- amorphous In-Ga oxide (In:Ga = 2:1), In atom (bonded to 7 O; to 6 O without the defect; 3.49 Å from the defect) at interstitial H (charge -1; as a hydroxyl; nearest metals In at 2.6 Å, In at 2.6 Å, In at 2.6 Å, Ga at 2.8 Å and In at 2.9 Å): r²SCAN (remark: not checked against measurements; a learned potential made the glass; it may ionize in a larger cell; metals trap two of the electrons, and in HSE06 such forms are almost never as stable as charge +1; without the cell's charged background, about 0.2 eV higher per unit of positive charge; with the core hole its sign may differ) In 1s XPS binding energy shift (initial-state approximation) referenced to the mean of all In sites in the defect-free film -0.09 eV, initial-state indium 1s core-electron binding energy minus that of the same atom without the defect -0.18 eV